When a free-standing (10-10) film of 5 cation layers cut from wurtzite (P63mc) AlN (bare) is calculated with r²SCAN+rVV10 (remark: not checked against measurements), the surface energy (mean of both faces) is 2.64 J/m², the energy relative to the bulk wurtzite (P63mc) phase is 508.0 meV per cation and the magnitude of the difference between its faces' vacuum levels is 0.00 eV.